When Au2W (#191) is calculated with OFR2, the ΔEf is 0.51 eV atom⁻¹.

We ran EAM (force field) on Pt2Cu3Ag2 (R3m) and found that its compression modulus is 151 GPa.

We ran r2SCAN+D3(BJ) on PtZrSe3Te (#8) (at a pressure of 0.5 GPa) and found that its calculated bandgap is 0.00 eV.

We ran OFR2 on ordered In2.5Ga0.5S4 (#82) and found that its electronic DOS in a window of about ±0.4 eV centered on the Fermi energy is 0.258 states/eV per atom.